r2SCAN+rVV10 predicts that the reaction CoCp(CO)2 → Co(C5H5)(CO)* + CO (CoCp(CO)2 = dicarbonyl(cyclopentadienyl)cobalt) on NH₂/NH-terminated amorphous Si₃N₄ (4.3 NH₂/nm², 4.3 NH/nm²) (1.16 nm² cell) (remark: its electronic state is in doubt; one patch of a glass that a learned potential made; the slab has a lower form) has a Co–N separation at the saddle point for the bond that forms of 2.11 Å, a d_TS(Co–C) of the bond cleaved in the reaction of 2.14 Å and a lower bound on the magnitude of the imaginary vibrational frequency at the transition state of 172 cm-1.